Calculated properties

crystal	system	theory	ΔZPE of adsorption before reaction [eV]
Si(111) covered by 1 ML H (one per top Si atom)	etch step (*Si)SiCl3 + HCl(g) → *SiH + SiCl4(g) (HCl breaking the last Si-Si back bond; once the site has reacted with 2 HCl), lateral cell area of 1.15 nm²	r2SCAN+rVV10	0.03